MACE-MPA-0 (machine-learned potential) gives Cs₂NaMnH₆ (P-3m1) a min. optical phonon freq. at Γ (imag. as negative) of 45.45 cm^-1. HSE06 gives YGaSnSi (P4/mmm) (ε_biax = +1% in the (110) plane) a computed band-gap energy of 0.00 eV.